Calculated properties

Tl2TaSCl5 [I4mm] / r2SCAN+rVV10 / nearest neighbours (Ta–S) 2.21 Å / nearest neighbours (Ta–Cl) 2.38 Å / nearest neighbours (Tl–Cl) 3.39 Å
C7H5BrO3 [P-1] / r2SCAN+rVV10 / nearest neighbours (H–O) 0.99 Å / nearest neighbours (C–H) 1.08 Å / nearest neighbours (C–O) 1.25 Å / nearest neighbours (C–C) 1.38 Å / nearest neighbours (C–Br) 1.90 Å
Sr2ErGaS5 [Cmc2_1] / r²SCAN / nearest neighbours (Ga–S) 2.21 Å / nearest neighbours (Er–S) 2.60 Å / nearest neighbours (Sr–S) 2.98 Å
CoPdSe4 [P2_1/c] / r²SCAN / nearest neighbours (Se–Se) 2.39 Å / nearest neighbours (Co–Se) 2.45 Å / nearest neighbours (Pd–Se) 2.58 Å
Y3Ti4O12 [Pnma] / r2SCAN+U / nearest neighbours (Ti–O) 1.82 Å / nearest neighbours (Y–O) 2.22 Å
ScNiGa5 [P4/mmm] / r²SCAN / nearest neighbours (Ni–Ga) 2.45 Å / nearest neighbours (Ga–Ga) 2.61 Å / nearest neighbours (Sc–Ga) 2.84 Å
CrSnF4 [C2/c] / r2SCAN+U / nearest neighbours (Cr–F) 2.00 Å / nearest neighbours (Sn–F) 2.43 Å
PtAgBi [F-43m] / r²SCAN / nearest neighbours (Pt–Ag) 2.80 Å / nearest neighbours (Pt–Bi) 2.80 Å
BaP6N12H4 [Fmm2] / r²SCAN / nearest neighbours (N–H) 1.02 Å / nearest neighbours (P–N) 1.59 Å / nearest neighbours (Ba–N) 2.81 Å
W2Ni5Pt5 [C2/m] / r²SCAN / nearest neighbours (Ni–Pt) 2.56 Å / nearest neighbours (W–Ni) 2.56 Å / nearest neighbours (Ni–Ni) 2.59 Å
VCuSb [I4/mmm] / r²SCAN / nearest neighbours (V–Cu) 2.68 Å / nearest neighbours (Cu–Sb) 2.69 Å
C19H11Cl2N3O2S [P-1] / r2SCAN+rVV10 / nearest neighbours (C–S) 1.75 Å
Mo4Rh3Pt2 [C2/m] / r²SCAN / nearest neighbours (Mo–Rh) 2.69 Å / nearest neighbours (Rh–Pt) 2.70 Å
RhIn6Ge2 [P-62m] / r²SCAN / nearest neighbours (Rh–In) 2.80 Å / nearest neighbours (In–Ge) 2.83 Å
Fe5Ni [P4/mmm] / r²SCAN / nearest neighbours (Fe–Fe) 2.48 Å / nearest neighbours (Ni–Ni) 2.48 Å
Sr2CaBiO6 [R-3] / r²SCAN / nearest neighbours (Bi–O) 2.09 Å / nearest neighbours (Ca–O) 2.29 Å / nearest neighbours (Sr–O) 2.50 Å
Ca2RhIrGe4 [Amm2] / r²SCAN / nearest neighbours (Rh–Ge) 2.53 Å / nearest neighbours (Ir–Ge) 2.55 Å / nearest neighbours (Ca–Ir) 2.96 Å / nearest neighbours (Ca–Rh) 2.96 Å
HfRuRhGa [F-43m] / r²SCAN / nearest neighbours (Hf–Rh) 2.70 Å / nearest neighbours (Hf–Ru) 2.70 Å / nearest neighbours (Ru–Ga) 2.70 Å
La2Zn3Si6 [Cmcm] / r²SCAN / nearest neighbours (Si–Si) 2.36 Å / nearest neighbours (Zn–Si) 2.55 Å / nearest neighbours (La–Si) 3.14 Å
YAgW2O8 [P-1] / r²SCAN / nearest neighbours (W–O) 1.76 Å / nearest neighbours (Ag–O) 2.20 Å / nearest neighbours (Y–O) 2.26 Å
ordered Rh2As0.5P0.5 [R-3m] / r²SCAN / nearest neighbours (Rh–P) 2.36 Å / nearest neighbours (Rh–As) 2.45 Å
CsPb2MoF8 [P-1] / r2SCAN+U / nearest neighbours (Mo–F) 2.07 Å / nearest neighbours (Pb–F) 2.38 Å / nearest neighbours (Cs–F) 2.92 Å
Pt3Au2Ga8 [Cmmm] / r²SCAN / nearest neighbours (Au–Ga) 2.56 Å / nearest neighbours (Pt–Ga) 2.59 Å
BaCo2Sn4O11 [C2/c] / r2SCAN+U / nearest neighbours (Co–O) 1.97 Å / nearest neighbours (Sn–O) 2.03 Å / nearest neighbours (Ba–O) 2.91 Å
YIrIn4Ga [P4/mmm] / r²SCAN / nearest neighbours (Ir–In) 2.74 Å / nearest neighbours (In–Ga) 3.17 Å / nearest neighbours (Y–In) 3.17 Å
Zr2CoGa3 [P6_3/mmc] / r²SCAN / nearest neighbours (Co–Ga) 2.56 Å / nearest neighbours (Zr–Ga) 2.97 Å
Ba4AgGaS6 [P2_1/c] / r2SCAN+rVV10 / nearest neighbours (Ga–S) 2.30 Å / nearest neighbours (Ag–S) 2.55 Å / nearest neighbours (Ba–S) 3.03 Å
Rb3PaU2As6 [C2/m] / r2SCAN+rVV10 / nearest neighbours (U–As) 2.83 Å / nearest neighbours (Pa–As) 2.85 Å / nearest neighbours (Rb–As) 3.51 Å
Pd2AuF11 [Ibam] / r2SCAN+rVV10 / nearest neighbours (Pd–F) 1.84 Å / nearest neighbours (Au–F) 1.96 Å
Y4Zn [C2/m] / r²SCAN / nearest neighbours (Y–Zn) 3.05 Å
Ba2CeThP4 [P2/m] / r2SCAN+rVV10 / nearest neighbours (Ce–P) 2.89 Å / nearest neighbours (Th–P) 2.92 Å / nearest neighbours (Ba–P) 3.26 Å
Na10O3Br4 [I4/mmm] / r²SCAN / nearest neighbours (Na–O) 2.25 Å / nearest neighbours (Na–Br) 2.92 Å